Calculated properties

At the rev-vdW-DF2 level, Ir(Me-amd)(CO)2 adsorbed on Ir(111) precovered with 23.0 B per nm² (1.61 nm² cell, Me-amd: N,N'-dimethylacetamidinate) (remark: this method missed its lab check on clean surfaces; the layer has a lower arrangement that the search missed; the search may have missed a lower arrangement of the layer) shows an energy of adsorption (negative = exothermic) of -3.14 eV.
At the DFT (r2SCAN) level, diffusion of the pair of substitutional Si and a vacancy on Ru sites along the Σ3 (112)[1-10] symmetric tilt grain boundary in CsCl-type RuAl (remark: not checked against measurements; the defect's lowest form includes an antisite, and might come apart) shows an E_seg relative to the same defect in bulk RuAl (negative = bound) of -1.35 eV.
According to rev-vdW-DF2//r2SCAN+rVV10, the reaction Sc* + 3 F* + 2 Ga(NMe2)3(g) → Sc vacancy + ScF(NMe2)2(g) + 2 GaF(NMe2)2(g) at a top Sc atom (originally bonded to 6 F) on sixfold-coordinated site on ScF₃(100) (1.62 nm^2 surface supercell) (remark: r2SCAN+rVV10 missed its lab check on which materials etch; includes a rearrangement of the surface; the vacancy's form may be peculiar to r2SCAN+rVV10) has a total reaction energy per atom removed of 5.46 eV.
According to DD-RSH-CAM, a substitutional Ca impurity at the Al site in MgAl₂O₄ spinel (Fd-3m, #227) (remark: a lower state may be missing; a further charge may be stable; this method missed its lab check) has a max. stable charge state q of 1 e and a lowest stable charge state of -1 e.
According to r2SCAN on r2SCAN+rVV10 geometries, an N atom (bonded to 2 C and Sn; one of 2 alike) of intact adsorbed Sn(NMe2)4 on monoclinic HfO₂(-111) fluorinated to 18.3 F atoms/nm² (adsorbed at a surface density of 0.76 × 10¹⁴ per cm²) (remark: the surface is metastable, as it has a lower form; a bond of the surface opens) has a ground-state QTAIM charge of N of -1.28 e, a Bader charge on core-ionised N, counting the hole's positive charge of -1.19 e, a gain in QTAIM electron population of the adsorbate due to the core hole (exaggerates the charge transfer) of 0.09 and a range (max − min) of N 1s shifts over like atoms in the initial-state approximation of 0.19 eV.
At the DFT (r2SCAN) level, a Zn atom (bonded to 5 O; 3.73 Å from the defect) at interstitial H (charge -1; as H on metal; nearest metals Ga at 1.6 Å, Zn at 1.8 Å, Ga at 2.9 Å, Ga at 3.2 Å and In at 3.4 Å) in amorphous InGaZnO_x (In/Ga/Zn molar ratio 3/2/1) (remark: such values missed their lab check; a learned potential made the glass; usually not the lowest form at this charge) shows a ⁶⁷Zn quadrupolar coupling constant C_Q of 22.2 MHz and an electric field gradient asymmetry parameter of 0.46.
According to r2SCAN on r2SCAN+rVV10 geometries, one Ar atom in amorphous phase of Hf₂Si₂O₅N₂ (lowest-energy interstitial site of one cell, centre 2.61 Å from the nearest pristine host atom, shortest contact with the host Ar···O 2.81 Å) (remark: not checked against measurements; a learned potential made the glass) has an incorporation energy E_inc (free-gas reference, negative means bound) of 0.46 eV.
According to DFT-PBEsol, the band of the bend of OH bonded to Si (mixed with the Si-O stretch of OH bonded to Si; 3 modes per cell) at the reacting site after the step Al-O-H* + HfCl4 → Al-O-HfCl3* + HCl (earlier: AlMe3 monomer binds at O-H and loses Me as CH4, then H2O replaces the grafted group's Me with OH, releasing CH4 (twice)) on hydroxylated α-cristobalite SiO₂(101) (single silanols, 4.9 OH/nm²) (supercell cross-section 1.6 nm²) (remark: not checked against measurements; the product may have lower forms; rough, from few k-points) has an infrared band strength per cell, summed over the two in-plane axes of 520 km/mol.
According to r2SCAN+rVV10//rev-vdW-DF2, the dissociation of SiClI₂* into SiI₂* and Cl* on the Si-terminated HfSi(210) surface (lattice parameters b < c < a) (remark: the same calculation in rev-vdW-DF2 missed its lab check; only an estimate, as no saddle converged) has an activation energy (Ea) relative to the adsorbed reactant state of 0.24 eV.
According to hybrid DFT (HSE06), a substitutional Rh impurity at the In site in InP (μ_tot(q = 0) = 2 μB, μ_tot(q = -1) = 3 μB) (remark: the spin is unsure) has an acceptor ionization energy (0/-) of 0.79 eV and a charge-state transition level (0/-) under the CBM of 0.56 eV. As measured, InP (F-43m) has a defect level above the valence band of 0.73 eV (for Rh, single acceptor, substitutional on cation site, hole trap, approximate, deep level transient spectroscopy).
At the hybrid DFT (HSE06) level, hydrogen interstitial (H_i) in a-In-Hf-Zn-O with In:Hf:Zn = 3:1:2 (EF at CBM, ½H₂ as reference state, 145-atom structure no. 3) (remark: a learned potential made the glass; not checked against measurements; includes a lasting rearrangement of the glass) shows a formation energy of a hydroxyl with two nearby trapped electrons at the most stable site in charge state -1 of -0.24 eV.
At the r2SCAN on HSE06 geometries level, a pair made of a substitutional Ti impurity at the Hf site and a substitutional P impurity at the Si site in HfSiO₄ (I4₁/amd, #141) (charge -3, spin 1, about C1 symmetry, nucleus: O with 1 Si at 1.61 Å, 1 Hf at 2.06 Å and 1 Ti at 2.24 Å, 2.24 Å from the atom with the most spin) (remark: in a test radical the isotropic part was over 25% off the all-electron value) shows a ¹⁷O Fermi contact term of -4.40 MHz and an electron–nuclear dipolar coupling constant T for ¹⁷O (A∥ = A_iso + 2T) of -0.79 MHz.
At the LAK on r2SCAN geometries level, a Ga atom (bonded to 5 O at 1.88 to 2.15 Å) in a-InGaO (In:Ga = 2:1) (sample 7, generated by quenching, no defect introduced) (remark: such values missed their lab check; a learned potential made the glass) shows a nuclear quadrupole coupling constant C_Q of ⁷¹Ga of 22.7 MHz.
At the RPBE ΔSCF on r2SCAN+rVV10 geometries level, a C atom (bonded to 2 C and 2 Co) of intact adsorbed dicobalt hexacarbonyl tert-butylacetylene on clean C54-TiSi₂(001) (adsorbed at a surface density of 0.64 × 10¹⁴ per cm²) (remark: not checked against measurements; the thin slab distorts; the surface is metastable, as it has a lower form; partly dissociated, with a bond stretched by over 18%) shows a core-level C 1s binding-energy shift (relative to C bonded to 2 C and 2 Co in gaseous CCTBA, after adding the adsorbate-free surface's work function) of -2.92 eV.
According to harmonic transition-state theory on rev-vdW-DF2, the reaction Co(cyclo[C(CHCH3)CHCHCHCH])(EtCp)* → Co(EtCp)* + cyclo[C(CHCH3)CHCHCHCH]* on Si-terminated CoSi2(111) precovered with 16.1 Si per nm² (cell cross-section 1.49 nm^2) (remark: this method missed its lab check on clean surfaces' barriers; DFT didn't follow the whole path) has a log10(kf/s⁻¹) at 200 °C of -3.9, a log10(kf/s⁻¹) at 300 °C of -0.8, a log10(kf/s⁻¹) at 400 °C of 1.4 and a log10 of the backward rate constant in site⁻¹ s⁻¹ at 300 °C and unit coverages of -12.9.
According to LAK on r2SCAN geometries, a Ga atom (bonded to 5 O; to 4 O without the defect; 2.64 Å from the defect) at interstitial H (charge -1; as a hydroxyl; nearest metals Zn at 2.6 Å, Zn at 2.6 Å, Zn at 2.6 Å, Ga at 2.6 Å and Zn at 2.8 Å) in amorphous InGaZnO_x (In/Ga/Zn molar ratio 1/3/6) (remark: such values missed their lab check; a learned potential made the glass; it may ionize in a larger cell; metals trap two of the electrons, and in HSE06 such forms are almost never as stable as charge +1; includes a lasting rearrangement of the glass) has a nuclear quadrupole coupling constant C_Q of ⁷¹Ga of 11.1 MHz.
According to hybrid DFT (HSE06), a pair made of a substitutional Nb impurity at the Zr site and a substitutional F impurity at the O site in monoclinic ZrO₂ (P2₁/c, #14) (charge 0, spin 1, on the O site with 3 Zr at a mean 2.09 Å, about C1 symmetry, nucleus: F with 2 Zr at 2.15 to 2.26 Å and 1 Nb at 2.22 Å, part of the defect, 2.22 Å from the atom with the most spin) (remark: in a test radical the isotropic part was over 25% off the all-electron value) has a ¹⁹F isotropic hyperfine interaction A_iso of -1.40 MHz and an anisotropic hf coupling A_aniso of ¹⁹F (A∥ = A_iso + 2A_aniso) of 10.3 MHz.
At the RPBE//rev-vdW-DF2 level, the reaction Sc(Me-amd)3* → Sc(CH3NC(CH3)NCH2)(Me-amd)2* + H* on Al/Sc-terminated Al3Sc(111) precovered with 2.0 Me-amd per nm² (2.03 nm² cell, Me-amd: N,N'-dimethylacetamidinate) (remark: the layer rearranges into a higher form than its reference, and a lower one may exist; it binds differently on the clean surface) shows a difference in gas-referenced transition-state energy between the covered and clean surfaces (covered − clean) of 2.33 eV.
According to HSE06 on r2SCAN geometries, Cd-substituted AlP (F-43m, 3.12% Cd occupancy on the Al site, 7.6×10²⁰ cm⁻³) (periodically doped with neutral impurities, r2SCAN cell parameters from before doping, excluding SOC) (remark: not checked against measurements) has a hole–dopant coupling strength (RMS matrix element × cell volume, Δk = 0.57 Å⁻¹, 0.15 eV from the VBM) of 100 eV Å³.
At the DFT (r2SCAN) level, an In atom (bonded to 6 O; to 5 O without the defect; 3.68 Å from the defect) at an O vacancy (charge +2; the missing O was bonded to 3 Ga; nearest metals Ga at 1.6 Å, Ga at 2.1 Å, Ga at 2.7 Å, Ga at 2.7 Å and In at 3.2 Å) in melt-quenched amorphous InGaZnO₄ (quench rate 3 K/ps) (remark: such values missed their lab check, which had only other elements; a learned potential made the glass; includes a lasting rearrangement of the glass) shows a ¹¹⁵In quadrupolar coupling constant C_Q of -193 MHz and an electric field gradient asymmetry parameter of 0.21.
According to r2SCAN ΔSCF on r2SCAN+rVV10 geometries, a surface O atom (bonded to 2 Ti, and to Si of the adsorbate; 0.7 Å below the adsorbate-free surface's top heavy atom) beside intact adsorbed Si(nPr)Cl3 on hydroxylated (001) face of anatase-phase TiO₂ bearing 4.7 terminal OH groups per square nanometer (adsorbed at a surface density of 0.78 × 10¹⁴ per cm²) (remark: its lab check passed, but had no case like this; the real surface's full reconstruction is left out) has an O 1s BE (vs. E_vac of the adsorbate-free surface, one-point calibration to experiment) of 536.70 eV, an O 1s BE shift from the substrate signal of 1.05 eV, an initial-state O 1s chemical shift referenced to the substrate signal of 0.30 eV and a final-state (screening) contribution to the O 1s binding energy shift from the substrate line of 0.75 eV.
At the DFT (r2SCAN) level, an O atom (bonded to 3 Ga; 3.45 Å from the defect) at an O vacancy (charge 0; the missing O was bonded to 3 In and 1 Ga; nearest metals Ga at 1.8 Å, In at 2.0 Å, In at 2.0 Å, In at 2.8 Å and In at 3.6 Å) in a-InGaO (In:Ga = 1:2) (remark: such values missed their lab check; a learned potential made the glass) shows a C_Q(¹⁷O) of 4.71 MHz and an electric field gradient asymmetry parameter of 0.52.
According to rev-vdW-DF2, the band of the C-O stretch of O bonded to C and Ru (the higher in wavenumber of 2 such; one mode per cell) at the reacting site before the step W(CO)5* → W(CO)4* + CO* (earlier: W(CO)6 dissociates at its bond to CO) on uncovered (0001) face of ruthenium (supercell cross-section 1.0 nm²) (remark: such values missed their lab check in r2SCAN+rVV10) has a vibrational frequency in the harmonic approximation of 1519 cm⁻¹.
According to DFT (r2SCAN), an O atom (bonded to 2 In and 2 Ga; 3.65 Å from the defect) at an O vacancy holding two H (charge +2; as one H on metal and a hydroxyl; the missing O was bonded to 1 In and 2 Ga; nearest metals Ga at 1.8 Å, In at 2.2 Å, Ga at 2.5 Å, Ga at 3.4 Å and Ga at 3.8 Å) in amorphous InGaZnO_x (In/Ga/Zn molar ratio 2/3/1) (remark: not checked against measurements; a learned potential made the glass; without the cell's charged background, about 0.2 eV higher per unit of positive charge; with the core hole its sign may differ) has an O 1s BE shift (initial state only) vs. mean O BE of the defect-free film of 0.60 eV and an initial-state O 1s core-level binding energy shift relative to the same atom in the defect-free structure of 0.16 eV.